Computed values

* (101)-oriented alpha-cristobalite SiO$_{2}$ with a silanol number of 4.9 OH/nm2 (all single silanols), reaction O-Nb(OEt)4* + H2O → O-Nb(OH)(OEt)3* + EtOH (co-reactant's ligand exchange; following O-H* + Nb(OEt)5 → O-Nb(OEt)4* + EtOH; the grafted Nb is bonded to one O and one OH of the surface), cell area 1.63 nm²: HSE06-D3(BJ)//r2SCAN+rVV10 (remark: r2SCAN+rVV10 missed its lab check on barriers) activation energy E$_{a}$ measured from the adsorbed state 0.26 eV, saddle-point energy relative to the reactant asymptote -0.54 eV, reverse energy barrier from the product state before desorption 0.23 eV